DFT results

1. rutile stannic oxide (space group P42/mnm, tetragonal), Er dopant on a Sn site, charge -1: PBEsol distance from Er to O (the 2 nearest O) 2.16 Å, stretching force constant between Er and O (the 2 nearest O) 6.1 eV/Å², distance from Er to O (the 3rd to 6th nearest O) 2.19 Å, stretching force constant between Er and O (the 3rd to 6th nearest O) 5.7 eV/Å²
2. wurtzite zinc oxide, Er_Zn, defect charge of +1: PBEsol distance from Er to O (the 3 nearest O) 2.10 Å, stretching force constant between Er and O (the 3 nearest O) 11.5 eV/Å², distance from Er to O (the 4th nearest O) 2.12 Å, stretching force constant between Er and O (the 4th nearest O) 10.0 eV/Å²